IrNSbSr2 (space group P4/mmm); r2SCAN+rVV10; real part of the dielectric function at 633 nm: -1.2; imaginary permittivity ε″ at 633 nm: 5.6